Formula & Case & Method & Remark & Energy change on moving the solute from a substitutional site in bulk Mo to the segregation site [eV] \\
\hline
Mg at the Σ17 (530)[001] symmetric tilt grain boundary in bcc Mo & substituting on the most open Mo site, one solute atom per 0.87 nm² & DFT-r2SCAN & this method missed its lab check & -0.31 \\